Simulation summary

Formula, System, Method, Remark, d_min(Zr–Cl) [Å], max. Zr-Cl bond distance [Å], Smallest r(Zr–F) to a substrate atom [Å], Distance from Zr to the farthest surface F atom bonded to it [Å], Height relative to the topmost heavy atom of the surface before adsorption [Å]
monoclinic HfO2 (-111) surface after fluorination (18.3 × 10¹⁴ F atoms/cm²), "Zr atom (bonded to 4 Cl, and to 3 F of the surface) of intact adsorbed ZrCl4, coverage 0.76 per nm²", r2SCAN+rVV10, "the surface is metastable, as it has a lower form; partly dissociated, with a bond stretched by over 18%", 2.32, 2.84, 2.17, 2.62, 1.4